Simulation summary

the reaction Al(C2H5)2(dmap)* → Al(C2H5)2* + dmap* on Al-terminated Ni2Al3(10-11) (dmap: 1-dimethylamino-2-propoxide) was studied in rev-vdW-DF2 (remark: this method missed its lab check), where its intrinsic activation energy of the surface step, from the adsorbed reactant equals 0.52 eV and its apparent activation energy relative to the gas-phase reactant equals -1.44 eV.

the reaction Ru(MeCp)2* → Ru(cyclo[C(CH2)CHCHCHCH])(MeCp)* + H* on Ru(0001) precovered with 10.1 H per nm² (1.59 nm² cell) was studied in rev-vdW-DF2 (remark: this method missed its lab check on clean surfaces' barriers; the search may have missed a lower arrangement of the layer), where its intrinsic activation energy of the surface step, from the adsorbed reactant equals 0.56 eV and its ETS(covered) − ETS(clean), both relative to the gas phase equals 0.31 eV.

the surface reaction CH₃CH₂I(ad) → C₂H₅(ad) + I(ad) on ethylbenzene-modified Mo(110) (1.7 molecules nm⁻²) (1.75 nm² cell, PhEt: ethylbenzene) was studied in r2SCAN+rVV10//rev-vdW-DF2 (remark: the same calculation in rev-vdW-DF2 missed its lab check on clean surfaces' barriers; a structure isn't fully relaxed; the search may have missed a lower arrangement of the layer), where its intrinsic activation energy of the surface step, from the adsorbed reactant equals 0.09 eV and its activation energy of the reverse reaction from the separately adsorbed products equals 2.38 eV.

the Ti(CH₃)Cl₂–Cl bond-breaking step Ti(CH₃)Cl₃* → Ti(CH₃)Cl₂* + Cl* on Al-terminated Al₃Ti(110) with 3.6 CH₃CH(CH₂)CH₃ nm⁻² preadsorbed (1.4 nm² cell) was studied in rev-vdW-DF2 (remark: this method missed its lab check on clean surfaces' barriers; the barrier may be too high, as the path starts above the reactants' lowest state; DFT didn't follow the whole path), where its intrinsic activation energy of the surface step, from the adsorbed reactant equals 1.03 eV and its apparent activation energy relative to the gas-phase reactant equals 0.48 eV.

the reaction Mo(N(CH3)2)4* → Mo(N(CH3)2)3* + N(CH3)2* on Si-terminated tetragonal MoSi2(112) precovered with 19.4 Mo per nm² (1.65 nm² cell) was studied in r2SCAN+rVV10//rev-vdW-DF2 (remark: the same calculation in rev-vdW-DF2 missed its lab check on clean surfaces' barriers), where its intrinsic activation energy of the surface step, from the adsorbed reactant equals 0.31 eV and its apparent activation energy relative to the gas-phase reactant equals -5.39 eV.

Within rev-vdW-DF2, the reaction Rh(C2H4)2(acac)* → Rh(C2H4)2* + acac* on Rh(211) precovered with 11.2 B per nm² (1.78 nm² cell, acac: acetylacetonate) (remark: this method missed its lab check on clean surfaces' barriers) is found to have an intrinsic activation energy of the surface step, from the adsorbed reactant of 0.33 eV and an apparent activation energy relative to the gas-phase reactant of -2.41 eV.

the surface reaction N₂O* → NO* + N* on the (111) face of iridium at an initial methylcyclopentadienyl (MeCp) coverage of 1.9 nm⁻² (1.61 nm² cell) was studied in optB88-vdW//rev-vdW-DF2 (remark: the same calculation in rev-vdW-DF2 missed its lab check on clean surfaces' barriers; the barrier may be too high, as the path starts above the reactants' lowest state), where its intrinsic activation energy of the surface step, from the adsorbed reactant equals 0.65 eV, its activation energy of the reverse reaction from the separately adsorbed products equals 1.60 eV and its apparent activation energy relative to the gas-phase reactant equals -0.26 eV.

Within rev-vdW-DF2, the reaction HfCp2N* → HfCp2* + N* on Hf/N-terminated HfN(100) (remark: this method missed its lab check; an adsorbate's ring lies on the surface, and has nearly left its metal; the barrier may be far too high, as the path may not begin at the reactant's lowest pose) is found to have an intrinsic activation energy of the surface step, from the adsorbed reactant of 2.67 eV.

Within r2SCAN+rVV10//rev-vdW-DF2, the reaction Pt(CH2CHCH2)2* → Pt(CH2CHCH2)* + CH2CHCH2* on Si-terminated PtSi(011) (axes b < a < c) precovered with 2.5 H per nm² (1.58 nm² cell) (remark: the same calculation in rev-vdW-DF2 missed its lab check on clean surfaces' barriers; the saddle is mainly another motion than the bond's breaking) is found to have an intrinsic activation energy of the surface step, from the adsorbed reactant of 0.48 eV, an apparent activation energy relative to the gas-phase reactant of -3.85 eV and an ETS(covered) − ETS(clean), both relative to the gas phase of 0.03 eV.

Within rev-vdW-DF2, the reaction Sc(Me-amd)Cp2* → Sc(CH3NC(CH3)NCH2)Cp2* + H* on Al/Sc-terminated Al3Sc(111) precovered with 6.9 CH3 per nm² (2.03 nm² cell, Me-amd: N,N'-dimethylacetamidinate) (remark: this method missed its lab check on clean surfaces' barriers) is found to have an intrinsic activation energy of the surface step, from the adsorbed reactant of 1.76 eV and an apparent activation energy relative to the gas-phase reactant of 1.08 eV.

Within RPBE//rev-vdW-DF2, scission of surface-bound Pt(CH₃)(CO)₂ into surface-bound Pt(CH₃)(CO) and CO on Pt(111) (remark: a ligand is bound by another atom than usual) is found to have an intrinsic activation energy of the surface step, from the adsorbed reactant of 0.04 eV.

Within optB88-vdW//rev-vdW-DF2, the reaction SiH2Cl2* → SiHCl2* + H* on Ni-terminated δ-Ni2Si(100) (axes b < a < c) precovered with 5.7 CO per nm² (1.05 nm² cell) (remark: the same calculation in rev-vdW-DF2 missed its lab check on clean surfaces' barriers; the layer rearranges into a higher form than its reference, and a lower one may exist; an adsorbed state may be short-lived) is found to have an intrinsic activation energy of the surface step, from the adsorbed reactant of 0.05 eV.

CoH(PF₃)₄(ad) → Co(PF₃)₄(ad) + H(ad) on Co/Si-terminated CoSi(100) precovered with N(CH₃)₂ at 2.6 × 10¹⁴ cm⁻² (1.56 nm² cell) was studied in optB88-vdW//rev-vdW-DF2 (remark: the same calculation in rev-vdW-DF2 missed its lab check on clean surfaces' barriers; it may split as it lands), where its intrinsic activation energy of the surface step, from the adsorbed reactant equals 0.29 eV.

Within rev-vdW-DF2, SiH₂I₂* → SiHI₂* + H* on F-precovered, Si-terminated tetragonal WSi₂(112) (14.5 F/nm²) (1.24 nm² cell) (remark: this method missed its lab check on clean surfaces' barriers; the surface itself rearranges; the layer rearranges into a lower form than its reference; the layer has a lower arrangement that the search missed; counts from the reactant's rearranged layer; may include a further rebuilding of the surface; only an estimate, as no saddle converged) is found to have an intrinsic activation energy of the surface step, from the adsorbed reactant of 1.58 eV.

Within r2SCAN+rVV10//rev-vdW-DF2, the surface reaction SiH₂Cl₂* → SiHCl₂* + H* over Si-terminated CoSi₂(111) with a preadsorbed ethylcyclopentadienyl density of 3.4 per nm² (1.49 nm² cell) (remark: the same calculation in rev-vdW-DF2 missed its lab check on clean surfaces' barriers; the layer has a lower arrangement that the search missed; the barrier may be too high, as the path starts above the reactants' lowest state; DFT didn't follow the whole path) is found to have an intrinsic activation energy of the surface step, from the adsorbed reactant of 1.07 eV and an apparent activation energy relative to the gas-phase reactant of 0.66 eV.

Within rev-vdW-DF2, CHCC* dissociating to CCC* + H* on Al/Cu-terminated θ-CuAl₂(101) (remark: this method missed its lab check; the surface itself rearranges) is found to have an intrinsic activation energy of the surface step, from the adsorbed reactant of 1.65 eV.

Within RPBE//rev-vdW-DF2, CH₂N* → CH₂* + N* on Si/Ti-terminated Ti₅Si₃(0001) (remark: the program warned about an electronic state) is found to have an intrinsic activation energy of the surface step, from the adsorbed reactant of 1.18 eV.

the elementary step SiIOCH(CH₃)₂* → CH₃CH(CH₃)O* + SiI* over the Si termination of C49-TiSi₂(021) indexed with a < c < b was studied in optB88-vdW//rev-vdW-DF2 (remark: the same calculation in rev-vdW-DF2 missed its lab check), where its intrinsic activation energy of the surface step, from the adsorbed reactant equals 0.41 eV.

the decomposition of SiH₂Cl₂* to SiH₂Cl* + Cl* over silicon-terminated TaSi₂(101̄2) with preadsorbed fluorine (15.7 atoms/nm²) (1.53 nm² cell) was studied in optB88-vdW//rev-vdW-DF2 (remark: the same calculation in rev-vdW-DF2 missed its lab check on clean surfaces' barriers; the surface itself rearranges; the layer rearranges into a lower form than its reference; it may split as it lands; the layer has a lower arrangement that the search missed; counts from the reactant's rearranged layer; the top may be too high, as its layer is in a higher form than the reactant's; the search may have missed a lower arrangement of the layer; may include a further rebuilding of the surface), where its intrinsic activation energy of the surface step, from the adsorbed reactant equals 3.11 eV.

Within RPBE//rev-vdW-DF2, CH₂C(CH)CH₂* → CH₂C(C)CH₂* + H* on Al/Ru-terminated RuAl(110) is found to have an intrinsic activation energy of the surface step, from the adsorbed reactant of 0.66 eV.

Within r2SCAN+rVV10//rev-vdW-DF2, the reaction CH3CHCHC* → CH3CCHC* + H* on Sc/Si-terminated ScSi(010) (axes c < a < b) (remark: the same calculation in rev-vdW-DF2 missed its lab check) is found to have an intrinsic activation energy of the surface step, from the adsorbed reactant of 0.83 eV.

the reaction Al(N(CH3)2)2I* → Al(N(CH3)2)2* + I* on Al-terminated D023-ZrAl3(110) was studied in RPBE//rev-vdW-DF2, where its intrinsic activation energy of the surface step, from the adsorbed reactant equals 0.28 eV and its apparent activation energy relative to the gas-phase reactant equals -1.23 eV.

Within optB88-vdW//rev-vdW-DF2, SiI₂N(C(CH₃)(NCH(CH₃)₂))(CH(CH₃)₂)(a) → iPr-amd(a) + SiI₂(a) over NiSi(010) (Ni/Si-terminated, axes b < a < c) (iPr-amd: N,N'-diisopropylacetamidinate) (remark: the same calculation in rev-vdW-DF2 missed its lab check) is found to have an intrinsic activation energy of the surface step, from the adsorbed reactant of 0.59 eV.

Within RPBE//rev-vdW-DF2, the reaction SiHCl3* → SiCl3* + H* on Ru/Si-terminated CsCl-type RuSi(110) precovered with 2.1 tmm per nm² (0.97 nm² cell, tmm: trimethylenemethane) (remark: it may split as it lands; a lower path may have been missed; the reactant is unbound in this method, so this means little) is found to have an intrinsic activation energy of the surface step, from the adsorbed reactant of 0.48 eV.